Formula  Space group  System  Method  Remark  Result  lab value
cinnabar-type cadmium telluride  -  As(Cd) center, 1 in 12  TASK  -  computed ε(lowest unoccupied) − ε(highest occupied) 0.000 eV  -
Cs2RbMg12As9  Cmmm  -  DD-RSH-CAM  -  computed VBM–CBM gap 2.04 eV  -
orthorhombic Sb₃AsS₆  Pmc2₁, #26  isolated sheet, 1 layer  rev-vdW-DF2  doubtful  electron affinity (EA) 4.85 eV  -
HfRh6Ge3P  P-6m2  neutral Hf-on-Ge antisite, 33-atom cell, from the pure elements  PET-OMAD-S (machine-learned potential)  -  energy of formation 0.80 eV  -
HfAu2Zn  -  (110) film, about 9 Å thick, with Sc for the outermost Hf  DFT (PBEsol)  -  work function 4.09 eV  -
monoclinic Pt₃TeS₂Se₃  Cm, #8  isolated sheet, 3 layers  DFT-LDA  doubtful  E_vac − E_VBM 4.85 eV  -
Ca2CuFeO3Se  P4/nmm  (100) surface, 7.6 Å film  DFT (PBEsol)  -  specific surface energy 0.76 J/m^2  -
orthorhombic MoRhP  Pnma, #62  v(Rh)× center, 24-atom cell, from the pure elements  HSE06 hybrid DFT  doubtful: it includes the strain energy of another functional's geometry  energy of formation 2.68 eV  -
triclinic iridium ditelluride  -  (001) facet, 8.5 Å film  HISS  -  density of states within about 0.2 eV of the Fermi energy 0.560 states/eV per atom  -
Nb₂SC MAX phase  -  (112̄0) facet, 8.2 Å film  AM05  -  computed VBM–CBM gap 0.00 eV  bulk Nb2SC (P63/mmc): band gap 0 eV (a metal, no gap)
rhombohedral cadmium iodide  R3̄m, #166  isolated sheet, 1 layer  DFT-LDA  -  directionally averaged hole effective mass (harmonic mean) 0.691 mₑ  -
tetragonal U₂Cu₄As₅  I4/mmm, #139  (101) facet, 3.9 Å film  r2SCAN meta-GGA  doubtful  specific surface energy 0.95 J/m^2  -